Calculated properties

Calculations on MgP4O8 (P-1) with HSE06 yield a theoretical smallest valence-to-conduction band gap at the same k-point of 2.013 eV and a median of the optical transition energies of 9.559 eV.
Calculations on Rb2LiScH6 (Fm-3m) with r2SCAN yield a CBM effective mass of 0.96 mₑ.
With HSE06, we obtain for SnAsSe (Pnna) a theoretical bandgap energy of 1.9 eV.
Calculations on calcium boride (CaB6) (Pm-3m) with PET-OMat-S (machine-learned potential) yield a Hill-averaged shear modulus G_H of 79.67 GPa, a Hill Young's modulus E_H of 199.4 GPa, a C11 of 402.8 GPa, a C12 of -0.51 GPa, a C44 of 37.80 GPa and a polycrystalline Poisson's ratio ν (Hill average) of 0.252. As measured, CaB6 (Pm-3m) has a Young's modulus of 452 GPa (CaB6 type).